DFT results

## bare Rh(111) surface, Co atom (in C6H5CoO; bonded to 6 C, and to 2 Rh of the surface) of the adsorbed product of the step CoCp(CO)2 → Co(C5H5)(CO)* + CO*, at a coverage of 1.01/nm²
RPBE ΔSCF on r2SCAN+rVV10 geometries results
remark: its lab check passed, but had no case like this; its calibration, in a metal, may not carry over; the product may have lower forms; less sure for a transition metal in a compound
core-level Co 2p3/2 binding energy (from the Fermi level, calibrated to one measured line): 778.73 eV

## polar orthorhombic (space group No. 29) HfO₂ co-substituted with Al (12.5% of cation sites) and Ti (6.25% of cation sites) plus compensating O-site vacancies (3.12% of O sites), fully relaxed, single Hf₂₆Al₄Ti₂O₆₂ SQS
r2SCAN+rVV10 results
remark: not checked against measurements; the polar phase is strongly distorted
mean optical permittivity: 4.62

## gas-phase reaction Hf(CH3O)3Cp + HOSiH2OSiH2OH → Hf(OSiH2OSiH2OH)(CH3O)3 + CpH, path: direct proton transfer from the second OH; second reactant: a molecular model of a pair of neighbouring silanols; surface modeled: silica
PW6B95-D3(BJ)//ωB97X-D3(BJ) results
remark: not checked against measurements
transition-state enthalpy at 298 K (relative to the separated reactants, singlet path, step 1 of 2): -5.6 kJ/mol

## polar orthorhombic (space group No. 29) HfO₂ co-substituted with Al (12.5% of cation sites) and Ge (6.25% of cation sites) plus compensating O-site vacancies (3.12% of O sites), cell relaxed to zero stress, single Hf₂₆Al₄Ge₂O₆₂ SQS, all units switched together via the tetragonal structure
PBEsol results
remark: not checked against measurements; the polar phase is strongly distorted; the tetragonal structure is distorted
switching barrier: 38.3 meV per formula unit
energy of the reversed state relative to the start, with the dopants left in place: 21.1 meV per formula unit
spontaneous polarization (half the charge switched along c): 33.2 μC/cm²

## Ge(100) (2×1) surface with two H per dimer, one on each dimer atom, reaction Ge-H* + AlMe3 → Ge-AlMe2* + CH4 (ligand exchange on a hydrogen-ended surface), surface supercell of 1.28 nm²
transition-state theory on ωB97M-V//r2SCAN+rVV10 results
remark: not checked against measurements
log10 of the rate of crossing the barrier in s⁻¹ (from the gas at 1 Torr, per free site, 100 °C): -7.2
log10 of the rate of crossing the barrier in s⁻¹ (from the gas at 1 Torr, per free site, 200 °C): -5.5
log10 of the rate of crossing the barrier in s⁻¹ (from the gas at 1 Torr, per free site, 300 °C): -4.5
log10 of the rate of crossing the barrier in s⁻¹ (from the gas at 1 Torr, per free site, 400 °C): -3.7
log10 of the rate constant of crossing the barrier in s⁻¹ (from the adsorbed state, 100 °C): -2.2
log10 of the rate constant of crossing the barrier in s⁻¹ (from the adsorbed state, 200 °C): 1.0

## body-centered cubic Mo, migration of the Zn(Mo)–V(Mo) pair, path: the lowest for long-range travel
r2SCAN results
remark: the same calculation in PBEsol missed its lab check
lowest principal value of the saddle's elastic dipole less the ground state's orientation average (positive if it expands the crystal): -3.3 eV
middle principal value of the saddle's elastic dipole less the ground state's orientation average (positive if it expands the crystal): 2.4 eV
highest principal value of the saddle's elastic dipole less the ground state's orientation average (positive if it expands the crystal): 3.2 eV

## Si-doped polar orthorhombic ZrO₂ (Pca2₁) with Si on 6.25% of cation sites, (111) layer strained biaxially by 0%, random alloy modelled by a single Zr₃₀Si₂O₆₄ SQS, no domain walls, long axis as 1 and polarization direction as 3, fluorite taken as the nonpolar reference
r2SCAN results
remark: not checked against measurements; the polar phase is strongly distorted
elastic constant C11: 286 GPa
elastic constant C22: 364 GPa
elastic constant C33: 375 GPa
elastic constant C23: 128 GPa
elastic constant C13: 90 GPa
elastic constant C12: 109 GPa

## boron-doped wurtzite GaN (8.33% of cation sites), (0001)-oriented film at +3% biaxial strain, single Ga₄₄B₄N₄₈ special quasirandom structure
r2SCAN+rVV10 results
remark: not checked against measurements
electromechanical coupling kt²: 3.2 %

## (001)-oriented monoclinic HfO₂ after surface hydroxylation (7.6 × 10¹⁴ OH/cm² in bridging sites), surface Hf atom (bonded to 6 O, and to Cl of the adsorbate; 1.1 Å below the adsorbate-free surface's top heavy atom) beside the adsorbed product of the step O-H* + TaCl5 → O-TaCl4* + HCl, at a coverage of 0.95/nm²
HSE06 ΔSCF on r2SCAN+rVV10 geometries results
remark: its lab check passed, but had no case like this; the product may have lower forms; less sure for a transition metal in a compound
core-level Hf 4f7/2 binding-energy shift (relative to the substrate's own line): 0.33 eV

## elementary step SiClF₃* + * → SiF₃* + Cl* on TaSi₂(101̄2) with Si termination
rev-vdW-DF2 results
remark: this method missed its lab check
activation barrier from the adsorbed reactant: 0.50 eV
energy of the transition state relative to the gas-phase reactant: 0.22 eV

## gaseous Ga(CH2tBu)Cl2, name: dichloro(neopentyl)gallium
ωB97M-V without VV10//ωB97X-D3(BJ) results
remark: not checked against measurements
mean static electronic polarizability: 17.6 Å³

## solid Hf(acac)3(OiPr), molecular crystal, space group Pna21, 4 formula units per primitive cell, hypothetical packing copied from the Zr analogue
r2SCAN-D4//rev-vdW-DF2 results
remark: the same calculation in rev-vdW-DF2 missed its lab check on differences between like compounds
static sublimation energy (no vibrations): 136.9 kJ/mol
sublimation enthalpy at 298 K (estimated as the static energy minus 2RT): 131.9 kJ/mol
D4 dispersion part of the static sublimation energy: 87.9 kJ/mol

## 4-layer stack of H-MoTe2 in AbA BcB CbC AcA stacking, anion positions in capital letters, lowest atomic plane first
LDA results
remark: not checked against measurements
spacing between the facing atomic planes of layers 1 and 2 (from the bottom): 3.335 Å
spacing between the facing atomic planes of layers 2 and 3 (from the bottom): 3.289 Å
spacing between the facing atomic planes of layers 3 and 4 (from the bottom): 3.335 Å

## Ru (space group P63/mmc), free-standing 0.23 nm thick (10-10) film, 2 atomic layers, both faces Ru-terminated and cut 0.78 Å above the next layer, 300 K, current along [0001]
PBEsol on rescaled r2SCAN geometries results
remark: not checked against measurements; the relaxation wasn't fully converged
ballistic conductance per width: 6.07 G₀/nm
ballistic conductance per cross-sectional area: 2.02 ×10¹⁵ S/m²
ratio to the bulk's ballistic conductance per area: 1.19
ratio to the bulk's conductivity (at the same constant relaxation time): 0.659
share of the ballistic conductance in the majority spin channel: 49 %

## Gd-doped m-Hf₀.₅Zr₀.₅O₂ (P21/c), 6.25 cat% Gd, with 1.56% compensating O vacancies, epitaxially strained to the (001) plane of the polar phase at +2% biaxial strain, in its own lowest-energy orientation, single Hf₁₅Zr₁₅Gd₂O₆₃ SQS
r2SCAN+rVV10 results
effective coordination number of Gd: 6.8
mean bond length of Gd: 2.295 Å
effective coordination number of Hf: 6.5
mean bond length of Hf: 2.122 Å
effective coordination number of Zr: 6.6
mean bond length of Zr: 2.137 Å

## amorphous In2O3, O atom (bonded to 3 In; 3.28 Å from the defect) at an O vacancy (charge +2; the missing O was bonded to 4 In; nearest metals In at 2.2 Å, In at 2.3 Å, In at 2.3 Å, In at 2.7 Å and In at 3.6 Å)
HSE06 on r2SCAN geometries results
remark: such values missed their lab check; a learned potential made the glass; includes a lasting rearrangement of the glass
quadrupole coupling C_Q of ¹⁷O: 5.34 MHz

## polar orthorhombic Hf₀.₅Zr₀.₅O₂ (space group 29) with cation-site La at 6.25% and compensating O vacancies on 1.56% of the O sublattice, fully relaxed, single Hf₁₅Zr₁₅La₂O₆₃ SQS
HSE06 results
remark: not checked against measurements
lattice constant a: 5.289 Å
lattice constant b: 5.073 Å
lattice constant c: 5.117 Å

## bare W(110) surface, Ru atom (in C8H10O2Ru; bonded to 6 C, and to 2 W of the surface) of reacted tricarbonyl(2,3-dimethylbutadiene)ruthenium (split into C8H10O2Ru (on W) and CO (on W)), at a coverage of 0.88/nm²
r2SCAN on r2SCAN+rVV10 geometries results
remark: other products may be lower
Bader charge of Ru (ground state): 0.34 e
Bader charge of Ru (with the core hole, counting its charge): -0.02 e
adsorbate's gain of Bader electrons with the core hole (which overstates the charge transfer): 0.99

## hydrogenated amorphous silicon carbonitride (SiCN:H) with 21% H (modelled as Si46N32C26H28), one Ar atom, at one cell's bottleneck, in a ring of 11 Si, 5 C and 6 N atoms, centred 1.69 Å from the nearest atom of the undisturbed glass, closest contact Ar to H 2.24 Å, at the transition state
r2SCAN+rVV10 results
remark: the glass is a bond-switching model
harmonic wavenumber of the guest with the glass held still (highest mode): 230 cm-1
harmonic wavenumber of the guest with the glass held still (2nd highest mode): 70 cm-1

## gas-phase ion-pair formation e⁻ + SiF2(NEtMe) → SiF(NEtMe)⁺ + F⁻ + e⁻
ωB97M-V//ωB97X-D3(BJ) results
remark: not checked against measurements
thermochemical threshold energy at 0 K: 9.60 eV

## gas-phase reaction Si(CH3)3(N(C(CH3)(NCH(CH3)2))(CH(CH3)2)) → Si(CH3)3(N(C(CH3)(NCHCH3))(CH(CH3)2)) + CH3
RPBE//PBE0-D3(BJ) results
remark: not checked against measurements
reaction enthalpy at 298 K: 246.0 kJ/mol

## amorphous ZrO₂ sandwiched between TiN(001) electrodes with 5.2 additional O atoms/nm², added O atom (bonded to 2 Ti at 1.86 to 2.08 Å and 1 Zr at 1.99 Å; 1.7 Å into the amorphous ZrO2 from the electrode's outer plane) at interstitial O (1.7 Å into the amorphous ZrO2 from the electrode's outer plane) in a stack
PBEsol ΔSCF on r2SCAN geometries results
remark: atoms' shifts narrowly missed their lab check; one small model of the interface; includes a wider rearrangement of the stack; atoms move off their sites; the shift's zero is unsure by a few tenths of an eV
core-level O 1s binding-energy shift (relative to the mean line 3 to 5.5 Å from the metal in the amorphous ZrO2 without the defect): -0.37 eV
initial-state part of the O 1s shift (relative to the mean line 3 to 5.5 Å from the metal in the amorphous ZrO2 without the defect): 0.08 eV
final-state (screening) part of the O 1s shift (relative to the mean line 3 to 5.5 Å from the metal in the amorphous ZrO2 without the defect): -0.45 eV

## intermediate in the aqueous cleavage of the Ge-Ge bond of GeH(SiH3)2-GeH3 (a cluster model of SiGe) by OH⁻, 3 further explicit waters, etchant at 1 mol/L, direct path with no adduct; at this point: with the bond broken and a new group on the center
B3LYP-D4/C-PCM results
Ge-Ge distance (bond to the leaving group): 3.108 Å
Ge-O distance (new bond): 1.932 Å
angle between the new bond and the bond to the leaving group: 175 degrees

## the gas-phase ion-pair formation e⁻ + Ti(OtBu) → Ti⁺ + OtBu⁻ + e⁻
B2GP-PLYP-D3(BJ)//ωB97X-D3(BJ) results
remark: not checked against measurements; a ground state's spin is unsure; spin-contaminated
thermochemical threshold energy at 0 K: 8.97 eV

## Si(111), with one H on each top Si atom, etch step (*Si)3SiH + F(g) → (*Si)3Si• + HF(g) (F• taking H), 1.15 nm² cell
rev-vdW-DF2//r2SCAN+rVV10 results
remark: not checked against measurements
reaction energy (from the separated reactants to the separated products): -2.73 eV
reaction energy (from the separated reactants to the adsorbed products, before desorption): -2.91 eV
desorption energy of the gaseous product: 0.18 eV

## α-cristobalite SiO2(101) with 4.9 single silanols per nm², Cl atom (bonded to Nb; Cl-Nb 2.36 Å; one of 4 alike) of intact adsorbed NbCl5, coverage 0.61 per nm²
r2SCAN ΔSCF on r2SCAN+rVV10 geometries results
remark: not checked against measurements
core-level Cl 2p3/2 binding-energy shift (relative to Cl bonded to Nb in gaseous NbCl5, 2.27 Å from its heavy neighbour): -1.44 eV
initial-state part of the Cl 2p3/2 shift (relative to Cl bonded to Nb in gaseous NbCl5, 2.27 Å from its heavy neighbour): -0.77 eV
final-state (screening) part of the Cl 2p3/2 shift (relative to Cl bonded to Nb in gaseous NbCl5, 2.27 Å from its heavy neighbour): -0.67 eV

## (1̄12) twin interface in beta-Ga₂O₃
r2SCAN results
remark: not checked against measurements
grain boundary energy: 0.651 J/m²
excess volume per area: 0.05 Å

## gas-phase dissociative ionization e⁻ + YCl2(OMe) → YCl(OMe)⁺ + Cl + 2 e⁻
B2GP-PLYP-D3(BJ)//ωB97X-D3(BJ) results
remark: not checked against measurements
thermochemical threshold energy at 0 K: 11.24 eV

## gas-phase reaction Co(CF3)(CO)4 → Co(CO)4 + CF3
a collision-limit estimate on PBE0-D3(BJ) results
remark: not checked against measurements
log10 of an upper bound on the high-pressure rate constant in s⁻¹ (200 °C): -0.2
log10 of an upper bound on the high-pressure rate constant in s⁻¹ (300 °C): 3.3
log10 of an upper bound on the high-pressure rate constant in s⁻¹ (400 °C): 5.8

## wurtzite GaN (space group P63mc), K on Ga's site, in its lowest form at each charge
HSE06 results
remark: not checked against measurements
transition level above valence band (-1/-2): 1.62 eV
pressure coefficient of the transition level's height above the valence band (-1/-2): 4 meV/GPa
pressure coefficient of the transition level's depth below the conduction band (-1/-2): 34 meV/GPa

## amorphous phase of In-Ga-Zn-O with 10:1:1 cation stoichiometry, H atom (of a hydroxyl; nearest O at 0.982 and 1.83 Å; its O has In at 2.18 Å (which has 5 O), In at 2.19 Å (5 O)) at interstitial H (charge +1; as a hydroxyl; nearest metals In at 2.6 Å, In at 2.6 Å, In at 3.0 Å, In at 3.1 Å and In at 3.2 Å)
HSE06 on r2SCAN geometries results
remark: such values missed their lab check, which had only other elements; a learned potential made the glass; includes a lasting rearrangement of the glass
quadrupole coupling C_Q of ²H: 0.243 MHz
field-gradient asymmetry η: 0.08

## gas-phase reaction MoCpMe(CO)3 + H2 → MoCpH(CO)3 + CH4
PBE0-D3(BJ) results
magnitude of the transition state's imaginary frequency: 497 cm-1
H-H distance in the transition state (breaking bond): 0.927 Å
Mo-C distance in the transition state (breaking bond): 2.309 Å
C-H distance in the transition state (forming bond): 1.612 Å
Mo-H distance in the transition state (forming bond): 1.811 Å